First-principles data

NaPt₃O₆ (Cmmm) / hybrid DFT (HSE06) / theoretical band gap: 0.00 eV
Cs₂PbBr₆(331) surface (Fm3̄m) / r2SCAN+rVV10 / surface energy: 0.19 J/m²
Y₄As₃ (R3̄m) / r2SCAN+D4 / exfoliation energy: 106.8 meV/Å² / exfoliation energy without the dispersion term: 97.83 meV/Å²
Y₂Au₂Zn₁₅ (R3̄m) / DFT (r2SCAN) / volume: 15.8 Å³ per atom
TbBiTe₃ (R3m) / hybrid DFT (HSE06) (remark: 4f levels left out) / theoretical band gap: 1.47 eV
Sc2InC (P63/mmc) / DFT (r2SCAN) / volume: 18.6 Å³ per atom
Ba2Cu5Si4 (C2/m) / DFT (r2SCAN) / density: 5.42 g/cm³ / energy above competing phases: 56 meV/atom / cohesive energy: 4.11 eV/atom / states at Fermi level: 0.31 per eV per atom
Mg₂HgTe₃ (Cc), point defect Coᵢ / r2SCAN+rVV10, against HSE06's band edges / defect's donor level, below the conduction-band bottom: 0.37 eV / defect's acceptor level, above the valence-band top: 1.70 eV / defect's deepest level, from the nearer band edge: 0.79 eV